Calculated properties

crystal & space group & system & method & remark & result \\
\hline
wurtzite InN & P63mc & interstitial H, charge +1 & PBEsol & from a small supercell, whose images affect the defect strongly & d_NN(H–N) 1.05 Å; H–In distance to the 3 nearest In neighbors 2.28 Å; hydrogen–nitrogen separation for the 2nd to 3rd closest neighbouring nitrogen atoms 2.61 Å \\
wurtzite AlN & P63mc & H on N's site, neutral, H relaxed off the site, like an interstitial beside a vacancy & r2SCAN & - & d(H–N) for the 3rd–4th closest N atoms among the neighbours of H and of its original site 2.31 Å; longitudinal spring constant between hydrogen and its 3rd through 4th nearest nitrogen atoms among the neighbors of its relaxed and initial positions 2.7 eV/Å²; d(H–Al) for the 4th closest Al atom among the neighbours of H and of its initial site 3.22 Å; stretching constant k(H–Al) for the 4th nearest Al among atoms neighboring H or its starting site 0.0 eV/Å²; d(H–Al) for the 5th closest Al atom among the neighbours of H and of its initial site 3.25 Å; stretching constant k(H–Al) for the 5th nearest Al among atoms neighboring H or its starting site -0.1 eV/Å² \\